DFT results

According to rev-vdW-DF2, triclinic MoW3S4Se4 (space group P1) (remark: doubtful: it includes the strain energy of another functional's geometry) has an E_mix (ref. MoSSe and WSSe, both Cm) of -3.992 meV per atom.